Calculated properties

r2SCAN run on LaN2PaSe (space group Amm2) finished: volume = 21 Å³ per atom
r2SCAN run on ReCoSi (space group P4/nmm) finished: volume = 12 Å³ per atom
r2SCAN+rVV10 run on BaV2O6 (space group C2/m) finished: volume = 13 Å³ per atom
PBE run on KNaSe3 (space group Cmc2_1) finished: volume = 29 Å³ per atom
PBEsol run on CFLa2 (space group R-3m) finished: volume = 19 Å³ per atom
r2SCAN run on In2Sn17 (space group C2) finished: volume = 37 Å³ per atom
r2SCAN+rVV10 run on ClSbTe (space group Pmn2_1) finished: volume = 32 Å³ per atom
r2SCAN run on H6LaMgNa (space group P3m1) finished: volume = 11 Å³ per atom